Nb-Pt-Al compound Nb<sub>6</sub>PtAl [Pm-3], zinc incorporated on the aluminum sublattice (Zn<sub>Al</sub>), substituted fraction x = 1/4; HSE06; substitution energy: 0.75 eV
La2Pt3As [Fmmm], P substituting for As, 1 in 6; r2SCAN+D3(BJ)-ATM; substitution energy: -0.38 eV